Simulation summary

compound  space group  theory  result
Zr$_6$ON  P$\bar{3}$1c  DFT-r2SCAN  Zr 4d orbital occupancy per atom 2.9; barycentre of the filled part of the Zr 4d band referenced to the Fermi energy -1.65 eV; O 2p orbital occupancy per atom 4.8; barycentre of the filled part of the O 2p band referenced to the Fermi energy -6.92 eV; N 2p orbital occupancy per atom 4.1; barycentre of the filled part of the N 2p band referenced to the Fermi energy -4.90 eV
MoTa$_7$  Pmmm  DFT-r2SCAN  cell volume per atom 17.7 A^3/atom
TaLa$_2$ON$_3$  Immm  DFT-r2SCAN  splitting of the top two valence bands 0.01 eV
W$_3$Nb  P4/mmm  DFT-r2SCAN  average Bader charge of Nb 0.80 e; average Bader charge of W -0.27 e
GaTlCl$_5$  P$\bar{1}$  r²SCAN+rVV10  cell volume per atom 29.3 A^3/atom
CuFeHf$_4$  P4/mmm  DFT-r2SCAN  unscreened plasma frequency 3.32 eV; Fermi-surface rms average of v$_F$ 3.30 ×10⁵ m/s; ρ$_{0λ}$ product 16.3 ×10⁻¹⁶ Ω m²; smallest intraband plasma frequency 1.98 eV; ħω_p (max) 3.81 eV; ρ × λ (best axis) 12.5 ×10⁻¹⁶ Ω m²
GaCu$_2$ErSr$_2$O$_7$  Ima2  DFT-r2SCAN  density of states effective mass for electrons 2.1 m₀; N$_C$ (300 K) 7.7e+19 cm^-3; spacing of the two lowest conduction bands in the spin channel of the CBM 0.00 eV; hole effective mass m$_p$* 0.59 m₀; hole density-of-states effective mass 2.3 m₀; N$_v$ at 300 K 8.9e+19 cm^-3
Ir$_3$Sr$_5$O$_{12}$  P$\bar{6}$2m  DFT-r2SCAN  average Bader charge of Sr 1.61 e; average Bader charge of Ir 1.85 e; average Bader charge of O -1.13 e